* B2 VRu [Pm-3m], Re substituting for V, 1 in 16: GGA-PBEsol substitution energy 1.01 eV
* Pd₂In₃ intermetallic [P3̄m1, #164], Cd incorporated on the In sublattice (6-fold site), 1 of 18 replaced: vdW-DF-cx (remark: doubtful: it includes the strain energy of another functional's geometry) substitution energy -0.02 eV
* Cs₂TaClBr₅ [I4mm, #107], Te incorporated on the Cl sublattice, 1 of 4 replaced: r2SCAN+D3(BJ)-ATM substitution energy 1.60 eV
* Ga₄Se₃S [Pmc2₁, #26], P incorporated on the Se sublattice (site 3 of 3), 1 of 12 replaced: HSE06+D3(BJ) (remark: doubtful: it includes the strain energy of another functional's geometry) substitution energy 1.98 eV
* palladium zinc silicide (Pd₅Zn₂Si) [Pbam, #55], In incorporated on the Zn sublattice, 1 of 8 replaced: r2SCAN meta-GGA substitution energy 0.21 eV
* Ca₂Pt₃CuAl₄ intermetallic [C222, #21], Cd incorporated on the Al sublattice (site 1 of 3), 1 of 12 replaced: HSE06 hybrid DFT substitution energy 1.16 eV
* calcium titanium oxide (CaTi₂O₄) [Cmcm, #63], Ag incorporated on the Ca sublattice, 1 of 6 replaced: PET-MAD-S 1.6 (machine-learned potential) substitution energy 4.34 eV
* copper mercury tin telluride (Cu₂HgSnTe₄) [I4̄2m, #121], Be incorporated on the Cu sublattice, 1 of 8 replaced: r2SCAN+SOC (remark: doubtful: it includes the strain energy of another functional's geometry) substitution energy 0.18 eV
* hafnium chromium silicide (Hf₂Cr₃Si) [P6₃/mmc, #194], Nb incorporated on the Hf sublattice, 1 of 12 replaced: HSE06 hybrid DFT (remark: doubtful: it includes the strain energy of another functional's geometry) substitution energy -0.17 eV
* Hg₂Zn₄S₃Se₃ [P3m1, #156], Bi incorporated on the Hg sublattice (site 2 of 2), 1 of 8 replaced: MACE-MPA-0 (machine-learned potential) substitution energy 0.67 eV
* hafnium titanium nickel silicide (HfTiNiSi₂) [I4̄m2, #119], Nb incorporated on the Hf sublattice, 1 of 5 replaced: vdW-DF2 substitution energy 0.58 eV
* yttrium nickel telluride (Y₅Ni₂Te) [Fmmm, #69], Se incorporated on the Te sublattice, 1 of 4 replaced: vdW-DF-cx (remark: doubtful: it includes the strain energy of another functional's geometry) substitution energy -0.46 eV
* SrRhNiGa₂ intermetallic [I4̄m2, #119], Cu incorporated on the Rh sublattice, 1 of 5 replaced: SOGGA (remark: doubtful: it includes the strain energy of another functional's geometry) substitution energy 1.13 eV
* HfPtNi4 [F-43m], Co substituting for Pt, 1 in 4: r2SCAN meta-GGA (remark: doubtful: the cells may be in different spin or electronic states, so their differences needn't come from the stated change) substitution energy 1.14 eV
* wurtz-stannite Cu₂HgSiS₄, Au incorporated on the Hg sublattice, 1 of 4 replaced: MS0 (remark: doubtful: it includes the strain energy of another functional's geometry) substitution energy 0.83 eV
* Ga₄NAs₂Sb [I4̄, #82], P incorporated on the N sublattice, 1 of 4 replaced: HSE06 hybrid DFT (remark: doubtful: it includes the strain energy of another functional's geometry) substitution energy -0.72 eV
* double perovskite Ba2YSbO6 [Fm-3m], Ti substituting for Y, 1 in 4: PET-OMat-S+D3(BJ) (machine-learned potential) substitution energy 2.03 eV
* barium niobium oxide (Ba₂Nb₂O₇) [Cmc2₁, #36], Sn incorporated on the Nb sublattice (6-fold site), 1 of 8 replaced: PET-OMat-S (machine-learned potential) substitution energy 5.18 eV
* TiCo₂Al intermetallic [P4/mmm, #123], Nb incorporated on the Ti sublattice, 1 of 8 replaced: GGA-PBEsol substitution energy 1.06 eV
* barium scandium iridium oxide (Ba₃ScIr₂O₉) [P3̄m1, #164], K incorporated on the Ba sublattice (site 1 of 2), 1 of 6 replaced: GGA-PBEsol substitution energy 3.34 eV
* strontium copper oxide (SrCuO₂) [Cmcm, #63], Re incorporated on the Cu sublattice, 1 of 8 replaced: BEEF-vdW (remark: doubtful: it includes the strain energy of another functional's geometry) substitution energy 0.50 eV
* GaAl₇P₃As₅ [Pm, #6], Cd incorporated on the Al sublattice (site 6 of 7), 1 of 14 replaced: GGA-PBEsol substitution energy 1.59 eV
* A15 Mo₃Pt, Pb incorporated on the Pt sublattice, 1 of 8 replaced: PET-OMAD-S (machine-learned potential) substitution energy 2.23 eV
* AlB2-type TiB2 [P6/mmm], Zn substituting for Ti, 1 in 8: r2SCAN+SOC substitution energy 5.21 eV